{"formula": "CrSi2-type TaGe2", "xc": "MS2", "D(E) averaged from about 0.2 eV below to about 0.2 eV above EF [states/eV per atom]": 0.383}
{"formula": "SrMg2N2", "sg": "P4mm", "case": "-1% uniaxial strain along [100]", "xc": "AM05", "mean atomic volume [Å³/atom]": 16.4}
{"formula": "Ru2NiCu2", "sg": "Immm, orthorhombic", "xc": "DFT-PBEsol", "calculated band gap [eV]": 0.00}
{"formula": "Mg2CdHgTe4", "sg": "Cm, monoclinic", "case": "-1.5% equibiaxial strain in (001)", "xc": "MACE-MPA-0 (machine-learned potential)", "strain energy per atom [meV/atom]": 2.357, "average in-plane stress (tensile positive) [GPa]": -0.711}
{"formula": "Ni4CuAl3", "sg": "P4/mmm, tetragonal", "xc": "PET-OMat-S (machine-learned potential)", "mean atomic volume [Å³/atom]": 11.8}
{"formula": "Cu3Au-type TiPt3", "xc": "DFT (LDA)", "D(E) averaged from about 0.2 eV below to about 0.2 eV above EF [states/eV per atom]": 0.434, "⟨vF⟩ [10⁵ m/s]": 2.604, "isotropic shear modulus μ (Hill approximation) [GPa]": 130.6, "VRH Young's modulus [GPa]": 339.8, "elastic stiffness coefficient c11 [GPa]": 410.0, "elastic stiffness coefficient c12 [GPa]": 221.4}
{"formula": "RhCo4Ni", "sg": "Cm, monoclinic", "xc": "DFT-PBE", "calculated band gap [eV]": 0.00}
{"formula": "SnGeS4", "sg": "P-3m1, trigonal", "case": "+1.12% [11-20]/[0001] shear strain", "xc": "rev-vdW-DF2", "remark": "doubtful", "me* [m0]": 0.39}